Computed values

crystal	space group	case	theory	remark	result	experiment
Si2N2O	Cmc21	P on Si's site next to interstitial H, charge +1, spin 1/2, about C1 symmetry	r2SCAN on HSE06 geometries	this charge is never the stable one	net spin magnetization summed over all H sites 0.84 electrons; net spin magnetization summed over all N sites 0.11 electrons; net spin magnetization summed over all O sites 0.06 electrons; net spin magnetization summed over all P sites 0.00 electrons; net spin magnetization summed over all Si sites 0.00 electrons	-
the gas-phase dissociative ionization e⁻ + SnCp(OH) → Sn(OH)⁺ + Cp + 2 e⁻	-	-	PBE0-D3(BJ)//ωB97X-D3(BJ)	not checked against measurements	Eth (thermochemical, 0 K) 9.41 eV	-
a-Ga-Zn-O (cation ratio Ga:Zn = 2:1)	-	Ga atom (bonded to 4 O; 3.39 Å from the defect) at an O vacancy (charge 0; the missing O was bonded to 3 Ga; nearest metals Ga at 1.6 Å, Ga at 1.7 Å, Ga at 2.4 Å, Ga at 2.8 Å and Zn at 3.1 Å)	r2SCAN	not checked against measurements; a learned potential made the glass; includes a lasting rearrangement of the glass; with the core hole its sign may differ	initial-state gallium 1s core-electron binding energy minus its mean value in the film without defects -0.07 eV; defect-induced initial-state shift in the Ga 1s binding energy of the same atom -0.06 eV	-
silicon-I	-	Mn interstitial (Mnᵢ)	DD-RSH-CAM	a lower state may be missing; a less sure level; may be too deep; less sure for a partly filled d or f shell; this method missed its lab check	(2+/1+) CTL above the VBM 0.69 eV; (2+/1+) CTL below the CBM 0.40 eV; (1+/0) CTL above the VBM 1.09 eV; donor ionization energy (1+/0) 0.00 eV	Si (Fd-3m): defect level above the valence band = 0.25 eV (for Mn, double donor (+/++), interstitial), defect level above the valence band = 0.27 eV (for Mn, double donor, interstitial Mn; activation energy, capture cross-section is temperature-dependent, DLTS), defect level above the valence band = 0.75 eV (for Mn, donor (0/+), interstitial), defect level below the conduction band = 0.42 eV (for Mn, donor, 0/+, interstitial)
stepwise complex formation reaction [VF(H₂O)₅]²⁺ + F⁻ ⇌ [VF₂(H₂O)₄]⁺ + H₂O in aqueous medium	-	-	r2SCAN-D4/SMD//B3LYP-D4 with no outer waters	the same calculation in ωB97M-V/SMD missed its lab check; the method's mean absolute error on like measurements is 8.8 log units	log K for binding at 25 °C 23.3	-
P42/nmc tetragonal Hf₀.₅Zr₀.₅O₂, Ca on 3.12% of cation sites, compensating O vacancies on 1.56% of O sites	-	clamped to the polar phase's (001) plane at -1% biaxial strain, in its own lowest orientation, one quasi-random Zr16Hf15CaO63 cell	PBEsol	not checked against measurements	shortest pseudocubic lattice parameter 4.988 Å; intermediate pseudo-cubic cell parameter 5.085 Å; longest pseudocubic lattice parameter 5.192 Å	-
non-polar orthorhombic (Pbcn) HfO2 with Al on 6.25% of the cation sites, Ce on 3.12% of the cation sites and compensating vacancies on 1.56% of the O sites	-	stress-free, one quasi-random Hf29Al2CeO63 cell	PBEsol	not checked against measurements	energy relative to the polar orthorhombic Pca2_1 phase 51.3 meV per formula unit	-
gaseous Cu(vtms)	-	name: (vinyltrimethylsilane)copper	r2SCAN-D4//ωB97X-D3(BJ)	not checked against measurements	vertical IP 6.26 eV; IP_ad (cation rearranges during geometry optimization) 5.51 eV; vertical electron affinity 0.43 eV; adiabatic EA with the anion optimized to a complex of weakly interacting fragments 0.83 eV; anion vertical detachment energy (anion consists of loosely bound fragments) 1.46 eV	-